First-principles data

Al-doped rutile TiO2 with 1 Al replacing Ti and 1 interstitial H per 8 formula units ((110) film commensurately strained to a SnO2 substrate, minimum-energy configuration among those examined, P1, ideal rutile axes ordered a ≤ b, single domain, 0 K, all strains held constant) was studied in r²SCAN+rVV10 with PBEsol's Born charges and ε∞ (remark: this method missed its lab check; the cell is polar, so this may be a frozen ferroelectric's response; undoped rutile TiO2 comes out much too soft), where its large-signal εr (E ⊥ film plane, ±1 MV/cm) equals 52.7, its induced polarization along the film normal at E = 1 MV/cm (stiffer bias polarity) equals 4.52 μC/cm2 and its stored energy density U (E = 1 MV/cm, out of plane, stiffer polarity) equals 2.23 J/cm³.

Within optB88-vdW//rev-vdW-DF2, CH on B-precovered Ir(111) (23.3 B/nm²) (surface cell area 1.03 nm²) (remark: the same calculation in rev-vdW-DF2 missed its lab check on clean surfaces; the surface itself rearranges; the layer rearranges into a lower form than its reference; the search may have missed a lower arrangement of the layer) is found to have a ΔEf [CH4(g)/H2(g) reference] of -0.44 eV and a shift in adsorption energy vs. the clean surface (positive if weaker) of -0.93 eV.

The reaction O(surface) + 2 HF(g) → 2 F(surface) + H2O(g) on rearranged form of fluorinated rutile TiO2(110), with terminal F and bridging F, after replacing 0.9 O per nm² by 2 F each (1.15 nm² cell) was studied in RPBE//r²SCAN+rVV10 (remark: not checked against measurements; sensitive to the slab's thickness), where its mean reaction energy between zero coverage and this coverage equals -0.72 eV.

The reaction Ru(tmm)(CO)3 → Ru(tmm)(CO)2* + CO* (Ru(tmm)(CO)3 = tricarbonyl(trimethylenemethane)ruthenium) at a full inhibitor layer of butanethiol (bound by BuSH → C4H9S* + ½ H2; 5.4 per nm²), less one molecule per cell, on pristine Pt(111) (1.67 nm² supercell) was studied in r²SCAN+rVV10 (remark: not checked against measurements), where its reaction energy from the separated reactants to the adsorbed products equals -0.21 eV.

Within HSE06 (relaxed in HSE06), an O vacancy occupied by two H in amorphous In-Ga-Zn oxide with In:Ga:Zn = 2:3:1 (n = 8 electron-trap sites, EF = E_CBM) (remark: a learned potential made the glass; not checked against measurements) is found to have a fraction of sites with thermodynamically stable charge state +2 of 100 %.

splitting of chemisorbed SiBr2Cl into adsorbed SiBr2 and a chlorine adatom on Si-terminated Mo5Si3(110) was studied in harmonic transition-state theory on rev-vdW-DF2 (remark: this method missed its lab check on barriers; further bonds break past the saddle), where its log10 of the forward rate coefficient in s⁻¹ at 200 °C equals 10.6, its log10 of the forward rate coefficient in s⁻¹ at 300 °C equals 10.9, its log10 of the forward rate coefficient in s⁻¹ at 400 °C equals 11.2 and its log10 of the reverse rate coefficient in s⁻¹ per surface site at 300 °C, for unit coverages of the reacting species equals 3.2.

a single Rh adatom on bare InP(110) was studied in rev-vdW-DF2 (remark: the same calculation in r2SCAN+rVV10 missed its lab check on metal adatoms; it lies within the top layers, so is no ordinary adatom), where its E_ads (vs. isolated atom, negative = bound) equals -4.668 eV.

Within PBEsol + Boltzmann transport with a constant mean free path, TaPt3 [P21/m] (r2SCAN structure, axes a < b < c) (remark: not checked against measurements) is found to have a transverse orbital magnetoresistance Δρ/ρ at Bλ = 100 T nm (averaged over three axes) of 1.7 %, a transverse orbital magnetoresistance Δρ/ρ at Bλ = 1000 T nm (averaged over three axes) of 48 %, a longitudinal orbital MR ratio [ρ(B) − ρ(0)]/ρ(0) at Bℓ = 100 T nm, three-axis mean of 0.81 % and a longitudinal orbital MR ratio [ρ(B) − ρ(0)]/ρ(0) at Bℓ = 1000 T nm, three-axis mean of 20 %.

An H atom (of a hydroxyl; nearest O at 0.972 and 2.07 Å; its O has Zn at 2.02 Å (which has 4 O), Ga at 2.14 Å (6 O), In at 2.28 Å (5 O)) at interstitial H (charge +1; as a hydroxyl; nearest metals Zn at 2.4 Å, Zn at 2.5 Å, Ga at 2.6 Å, Zn at 2.7 Å and In at 2.7 Å) in amorphous In-Ga-Zn-O (In:Ga:Zn = 1:3:2) was studied in HSE06 on r²SCAN geometries (remark: such values missed their lab check, which had only other elements; a learned potential made the glass), where its ²H quadrupolar coupling constant (C_Q) equals 0.278 MHz and its quadrupolar asymmetry parameter ηQ equals 0.06.

Interstitial H in Si2N2O [Cmc21] (charge 0, spin 1/2, about Cs symmetry) was studied in HSE06 (remark: this charge is never the stable one), where its summed spin population Σρ(H) equals 0.86 electrons, its summed spin population Σρ(N) equals 0.09 electrons, its summed spin population Σρ(O) equals 0.06 electrons and its summed spin population Σρ(Si) equals 0.00 electrons.

The reaction Ru(chd)(CO)3 → Ru(chd)(CO)2* + CO* (Ru(chd)(CO)3 = tricarbonyl(1,3-cyclohexadiene)ruthenium) on bare Cu(111) (0.88 nm² cell) was studied in optB88-vdW//r²SCAN+rVV10 (remark: r2SCAN+rVV10 missed its lab check on barriers), where its transition-state energy relative to the separated reactants equals -0.49 eV.

gaseous TiF(NH2)⁺ (doublet, cation of: amidofluorotitanium) was studied in ωB97X-D3(BJ), where its Ti Hirshfeld charge equals 1.15 e, its F Hirshfeld charge equals -0.19 e, its total Hirshfeld charge of the coordinated NH2 group equals 0.04 e, its Hirshfeld spin population ρ_spin(Ti) equals 1.02, its Hirshfeld spin population ρ_spin(F) equals 0.00 and its Hirshfeld-integrated spin density on the amide (NH2) ligand equals -0.03.

Ce-doped m-HfO2 (P21/c), 12.5 cat% Ce (epitaxial constraint: polar phase (001), biaxial strain 0%, orientation of lowest energy for this phase, 1 SQS, Hf28Ce4O64) was studied in r²SCAN+rVV10, where its mean BEC of Ce equals 5.50 e, its mean BEC of Hf equals 5.20 e and its mean BEC of O equals -2.62 e.

Within HISS, As_C in cubic diamond (carbon) (total spin moment of 0 μB in the +1 charge state and 1 μB in the 0 charge state) is found to have a configuration coordinate displacement ΔQ for the +1/0 transition of 0.89 amu^½ Å and a largest shift in atomic position between the relaxed +1 and 0 charge states of 0.09 angstrom.

Cu3Au-type PtCu3 was studied in r2SCAN (remark: not checked against measurements), where its combined area of the spin-up and spin-down Fermi surfaces equals 34.7 Å⁻², its average Fermi velocity equals 8.35 ×10⁵ m/s and its density of states at the Fermi level equals 0.396 states/(eV atom).

Within ωB97M-V//ωB97X-D3(BJ), the gas-phase dissociation BCl2(OH)⁻ → BCl2⁻ + OH (remark: not checked against measurements; the ion is at best metastable) is found to have an energy change on dissociation at 0 K of 4.59 eV.

The reaction O-[C4H12NSi]* + MoF6 → O-MoF5* + [C4H12NSi]F at a full inhibitor layer of bis(dimethylamino)dimethylsilane (bound by SiMe2(NMe2)2 + H* → SiC4H12N* + C2H7N; 1.8 per nm²), less one molecule per cell, on amorphous Al2O3 with 7.2×10¹⁴ OH/cm² (1.11 nm² supercell) was studied in HSE06-D3(BJ)//r²SCAN+rVV10 (remark: not checked against measurements; from a constrained structure, not a true saddle; one patch of a glass that a learned potential made; the slab has a lower form), where its transition-state energy relative to the separated reactants equals 0.06 eV and its activation energy from the adsorbed state equals 1.14 eV.

brookite TiO2 with 2 Al for Ti and 2 Cl for O in 8 formula units (most stable configuration found, fully relaxed cell, P21 symmetry) was studied in HSE06 on r²SCAN+rVV10 geometries (remark: not checked against measurements; the brookite cell's phonons weren't tested), where its calculated band gap equals 3.53 eV.

the wet-etch step in which aqueous F⁻ breaks the Si-Ge bond of the SiGe cluster model SiH(OH)2-GeH3 (3 additional explicit water molecules, 1 M etchant, associative mechanism) was studied in ωB97M-V/C-PCM//B3LYP-D4 (remark: this method missed its lab check; ωB97M-V's barriers for Ge and SiGe are far above those from measured etch rates), where its largest free energy barrier at 25 °C measured from the reactants or any preceding minimum equals 34.2 kJ mol⁻¹ and its log10 of the Eyring rate constant per bond (s⁻¹) at 25 °C and 1 M etchant equals 6.8.

Within r2SCAN, interstitial H near the interface of SiO2 on Si(001) under 1.5% biaxial tension (8.2 Å into the Si from interface 1, bonded to 2 Si at charge +1, bonded to 1 Si at charge -1) (remark: one site in one model; the same calculation in HSE06 missed its lab check) is found to have a spacing of the (q/q−1) and (q+1/q) charge transition levels, U_eff = ε(q/q−1) − ε(q+1/q), at q = 0 of 0.11 eV.

gaseous SeCl(NEtMe)⁻ (doublet, in loosely held pieces, anion of: chloro(ethylmethylamido)selenium) was studied in ωB97X-D3(BJ), where its Se Hirshfeld charge equals -0.17 e, its Cl Hirshfeld charge equals -0.78 e, its Hirshfeld spin population ρ_spin(Se) equals 0.55 and its Hirshfeld spin population ρ_spin(Cl) equals 0.00.

MoCl5 adsorbed on a full inhibitor layer of HCOOH (bound by HCOOH → CHO2* + ½ H2; 7.4 per nm²), less one molecule per cell, on pristine W(110) (1.48 nm² supercell) was studied in r²SCAN+rVV10 (remark: not checked against measurements), where its molecular adsorption energy, E(surface + molecule) − E(surface) − E(molecule) equals -2.30 eV.

Within HSE06 (partly with r²SCAN force constants) + T-matrix and Boltzmann transport, Zn_In in InAs (indium monoarsenide) (charge state -1, free-carrier scattering neglected, defect concentration 1 × 10²⁰ cm⁻³, T = 300 K, RTA) (remark: the same calculation in r2SCAN missed its lab check on dopants that give free carriers; the defect's scattering is probably a little low; the change in the bonds probably reaches beyond the atoms calculated) is found to have a frequency at which the cumulative κL reaches 50% of its total of 1.1 THz and a phonon mean free path ℓ at which the normalised accumulated κ is 50% of 440 nm.

An ordered monolayer of the thiol C7H8S (R-SH → RS* + ½ H2, R = benzyl) on clean ruthenium (0001) surface (coverage 4.54 molecules nm⁻², 2 per surface cell) was studied in rev-vdW-DF2 (remark: not checked against measurements), where its reaction energy per molecule relative to the uncoated surface and gas-phase molecules (negative = favorable) equals -2.45 eV, its reaction energy per unit area relative to the uncoated surface and gas-phase molecules (negative = favorable) equals -11.1 eV/nm² and its work function Φ of the uncoated substrate equals 5.33 eV.